Simulation summary

Task: estimate the HSE12s result for tetragonal Ag3 Pd1 Zr4 (P4/mmm).
Answer: DOS within ~0.2 eV of EF 0.928 states/eV per atom

Q: What does rSCAN give for orthorhombic Cu2 Hg1 Se2 Sn1 Te2 (Fmm2)?
A: The DOS within ~0.2 eV of EF is 0.082 states/eV per atom.

Q: What does AM05 give for LaPdGeN (P4/nmm)?
A: The DOS within ~0.2 eV of EF is 0.400 states/eV per atom.

Q: What does rMS-RPBEl give for Ti2CuB2 (P4/mbm)?
A: The DOS within ~0.2 eV of EF is 0.515 states/eV per atom.

Task: estimate the HSE06 result for Ti2CuPdAl2 (C2/m) (on the lattice of Zr2CuPdAl2).
Answer: DOS within ~0.2 eV of EF 0.439 states/eV per atom, near-EF spin polarization 0.39 % and maximum local spin moment 1.397 μ_B

Q: What does HSE06 give for tetragonal As2 Cu1 Ge1 (I-42d)?
A: The DOS within ~0.2 eV of EF is 0.413 states/eV per atom.

Q: What does HSE06 give for MoVSi (P4/nmm)?
A: The DOS within ~0.2 eV of EF is 0.441 states/eV per atom.

Q: What does HSEsol give for Ti2Mo2Rh (I4/mmm)?
A: The DOS within ~0.2 eV of EF is 0.264 states/eV per atom.

Task: estimate the PBEsol result for tetragonal Ga3 Ru2 (I4/mmm) (uniaxial [100] strain of +1.5%, laterally clamped).
Answer: DOS within ~0.2 eV of EF 0.422 states/eV per atom, strain energy per atom 2.942 meV/atom and uniaxial stress (+ tensile, − compressive) 4.473 GPa

Q: What does PBEsol give for CaScRh2 (P4/mmm) (on the lattice of CaYRh2) (remark: doubtful)?
A: The DOS within ~0.2 eV of EF is 0.446 states/eV per atom and the average band velocity magnitude at EF is 5.578 10⁵ m/s.

Q: What does r2SCAN+SOC give for orthorhombic C1 Si1 Sn1 (Imm2) (+2.4% biaxial strain parallel to (001), zero out-of-plane strain)?
A: The DOS within ~0.2 eV of EF is 0.159 states/eV per atom, the strain energy per atom is 14.86 meV/atom and the mean in-plane stress (negative in compression) is 5.495 GPa.

Q: What does vdW-DF-C09 give for NiCu2Pt (P4/mmm)?
A: The DOS within ~0.2 eV of EF is 1.266 states/eV per atom and the average band velocity magnitude at EF is 2.697 10⁵ m/s.

Task: estimate the r2SCAN-L result for Zr3B4 (Immm) (on the lattice of Nb3B4).
Answer: DOS within ~0.2 eV of EF 0.407 states/eV per atom

Task: estimate the AM05 result for tetragonal Ir1 Ru1 W2 (I4/mmm).
Answer: DOS within ~0.2 eV of EF 0.769 states/eV per atom and average band velocity magnitude at EF 5.965 10⁵ m/s

Task: estimate the BLYP result for trigonal C1 Mo2 N2 Zr1 (P3m1) (constrained to the Hf₂ZrCN₂ lattice).
Answer: DOS within ~0.2 eV of EF 0.680 states/eV per atom

Q: What does r²SCAN give for tetragonal Al4 As3 B1 N2 (I-4m2)?
A: The DOS within ~0.2 eV of EF is 0.115 states/eV per atom.

Task: estimate the PBEsol+SOC result for MnCoAl (P4/nmm).
Answer: DOS within ~0.2 eV of EF 0.858 states/eV per atom, maximum local spin moment 1.351 μ_B and highest atom-resolved orbital moment mL in absolute value 0.042 μ_B

Q: What does MS0 give for hexagonal Al3 Ti4 (P6/mmm) (+3% [1-100]/[0001] shear strain)?
A: The DOS within ~0.2 eV of EF is 0.523 states/eV per atom, the strain energy per atom is 4.074 meV/atom and the shear stress component is 2.629 GPa.

Q: What does PBEsol give for Sc2SnAs (R-3m)?
A: The DOS within ~0.2 eV of EF is 0.372 states/eV per atom and the average band velocity magnitude at EF is 4.955 10⁵ m/s.

Q: What does HSE12s+SOC give for hexagonal Ge1 Ta1 (P-6m2)?
A: The DOS within ~0.2 eV of EF is 0.288 states/eV per atom and the average band velocity magnitude at EF is 8.096 10⁵ m/s.

Q: What does rVV10 give for monoclinic copper(I) selenide (C2/m)?
A: The DOS within ~0.2 eV of EF is 0.202 states/eV per atom.

Task: estimate the WC result for Ta2Mo3 (R-3m).
Answer: DOS within ~0.2 eV of EF 0.487 states/eV per atom

Q: What does LDA give for hexagonal Hf1 N2 Zr1 (P-6m2)?
A: The DOS within ~0.2 eV of EF is 0.252 states/eV per atom.

Task: estimate the revTPSS result for tetragonal Ru1 V1 (P4/mmm).
Answer: DOS within ~0.2 eV of EF 1.576 states/eV per atom and average band velocity magnitude at EF 3.085 10⁵ m/s

Q: What does r²SCAN give for tetragonal Pt1 Si3 Sr1 (I4mm)?
A: The DOS within ~0.2 eV of EF is 0.292 states/eV per atom, the VRH shear modulus G is 57.51 GPa, the VRH-averaged elastic modulus E is 146.2 GPa, the C11 is 169.9 GPa, the C12 is 64.83 GPa and the C13 is 76.19 GPa.

Q: What does vdW-DF-cx give for orthorhombic Ge1 Ir2 Sb1 (Pmc2₁)?
A: The DOS within ~0.2 eV of EF is 0.163 states/eV per atom.

Task: estimate the r²SCAN result for tetragonal O4 Sc1 Sr2 (I4/mmm) (remark: doubtful: the average over energy may be far from the value at the Fermi level itself, and can even change the other way).
Answer: DOS within ~0.2 eV of EF 1.232 states/eV per atom

Q: What does HSE06 give for hexagonal Al3 Ru5 (P-6m2)?
A: The DOS within ~0.2 eV of EF is 0.459 states/eV per atom.

Q: What does HSE06 give for ScW (P4/nmm)?
A: The DOS within ~0.2 eV of EF is 0.598 states/eV per atom and the average band velocity magnitude at EF is 3.775 10⁵ m/s.

Task: estimate the r²SCAN result for SrAlN (P4/nmm).
Answer: DOS within ~0.2 eV of EF 0.173 states/eV per atom

Q: What does LAK give for NaCl-type lanthanum monoxide ((001)-plane biaxial strain: -1.5%)?
A: The DOS within ~0.2 eV of EF is 0.504 states/eV per atom, the average band velocity magnitude at EF is 7.090 10⁵ m/s, the strain energy per atom is 6.978 meV/atom and the mean in-plane stress (negative in compression) is -4.377 GPa.

Task: estimate the r²SCAN result for tetragonal Al1 Au1 S2 (I4/mcm) (constrained to the InAlS₂ lattice).
Answer: DOS within ~0.2 eV of EF 0.164 states/eV per atom